Calculated properties

a shorted capacitor of polar (Pca21) Hf0.5Zr0.5O2 (001) between W(110) electrodes, 8 cation planes thick, ordered alloy, bcc W strained to fit the film, abrupt single-domain model, polarization counted from cubic fluorite, with 1/6 O removed for each outermost cation at its top interface, at the bottom electrode
functional: TASK on r2SCAN+rVV10 geometries
remark: the same calculation in r2SCAN+rVV10 missed its lab check; includes any change in the interface's bonding
ΔφBn on switching P from pointing toward the electrode to pointing away from it: -0.53 eV

polar Pca2_1 HfO2(001) slab between the (110) faces of two molybdenum electrodes shorted together, 8 cation planes thick, bcc Mo strained to fit the film, abrupt single-domain model, polarization counted from cubic fluorite, with 1/2 O added for each outermost cation at its top interface, at the top electrode
functional: LDA on r2SCAN+rVV10 geometries
remark: the same calculation in r2SCAN+rVV10 missed its lab check; includes any change in the interface's bonding
ΔφBn on switching P from pointing toward the electrode to pointing away from it: 0.05 eV

polar Pca2_1 Hf0.5Zr0.5O2(001) slab between the (110) faces of two molybdenum electrodes shorted together, 8 cation planes thick, ordered alloy, bcc Mo strained to fit the film, abrupt single-domain model, polarization counted from cubic fluorite, with Nb in place of the metal of the electrode's first plane at its top interface, at the top electrode
functional: r2SCAN+rVV10
remark: this method missed its lab check; includes any change in the interface's bonding
ΔφBn on switching P from pointing toward the electrode to pointing away from it: -0.13 eV
effective interfacial screening length: -0.010 Å

TaN/o-Hf0.5Zr0.5O2/TaN stack in short circuit ((001)-oriented Pca2_1 film, Ta-terminated (111) electrodes), 8 cation planes thick, ordered alloy, rock-salt TaN strained to fit the film, abrupt single-domain model, polarization counted from cubic fluorite, with 1 O added for each outermost cation at its top interface, at the bottom electrode
functional: spin-polarized r2SCAN+rVV10 on geometries relaxed without spin
remark: the same calculation in r2SCAN+rVV10 missed its lab check; an electrode reconstructed; includes any change in the interface's bonding
ΔφBn on switching P from pointing toward the electrode to pointing away from it: -0.82 eV